Computed values

r2SCAN run on Ba3Pd2Cu2 in #12 finished: average volume per atom = 28.3 Å3/atom